Simulation summary

According to ωB97X-D3(BJ), the gas-phase protolysis AlCl3 + PH3 → Al(PH2)Cl2 + HCl has a first reactant's reacting Al–Cl bond length of 2.07 Å, a MBO of the reacting Al–Cl bond in reactant 1 of 1.27, a first reactant's Hirshfeld charge on aluminum of 0.54 e, a R_H–P (reacting bond in reactant 2) of 1.42 Å and a Mayer bond order of the reacting H-P bond in the second reactant of 0.98.

According to ωB97X-D3(BJ), the product-side complex on the gas-phase ligand-exchange pathway from AlHCl2 + SiH4 to AlH2Cl + SiH3Cl (spin multiplicity 1) has a d(Al–Cl) for the bond broken by the reaction of 2.49 Å, a Mayer bond order of the Al–Cl bond broken in the reaction of 0.37, a d(Si–H) for the bond broken by the reaction of 3.73 Å, a Mayer bond order of the Si–H bond broken in the reaction of 0.00, an Al–H separation for the bond created by the reaction of 1.58 Å and an Al-H Mayer bond order (bond formed by the reaction) of 0.96.